Calculated properties

compound, symmetry, system, method, remark, result
Cr6Ru4Ni2B, Fd-3m, -, GGA-PBE, -, largest spin moment on one atom 0.000 μB
Cd2MnS3, Imm2, +1.5% uniaxial strain along [010], GGA-PBEsol, -, "largest spin moment on one atom 4.114 μB; energy relative to the unstrained cell 0.745 meV/atom; uniaxial stress, positive in tension 0.733 GPa"
Co11ZnO16, P-4m2, -, r²SCAN, -, largest spin moment on one atom 2.570 μB
VCr2AlO6, R3, "+2% biaxial strain in the (0001) plane, other dimensions held", HSEsol, not the ground state, largest spin moment on one atom 2.544 μB